DFT results

Q: What does PBEsol give for tetragonal WCuAl2 (#123) (remark: without LO-TO splitting)?
A: The highest zone-center phonon frequency is 375 cm-1.